Calculated properties

| Formula | Space group | System | Method | Remark | Hall carrier density at 295 K from the absolute value of the average Hall coefficient [×10²² cm⁻³] | Hall-effect mobility at 295 K per nm of carrier mean free path [cm²/(V s)] |
|---|---|---|---|---|---|---|
| AsLuPt | P63/mmc, hexagonal | at the r2SCAN equilibrium geometry | r2SCAN + Boltzmann transport with a constant mean free path | this method missed its lab check; so anisotropic that a polycrystal's value can lie far from the mean | 1.16 | 1.92 |